{"compound": "CCHCHC(C)O on Ir(211)", "method": "rev-vdW-DF2", "shortest C–Ir bond length between adsorbate and surface [angstrom]": 2.02, "shortest O–Ir bond length between adsorbate and surface [angstrom]": 2.08, "maximum C-C bond length within the adsorbate [angstrom]": 1.47, "longest carbon-hydrogen bond length in the adsorbate [angstrom]": 1.10, "d_C–O of the adsorbed species [angstrom]": 1.32}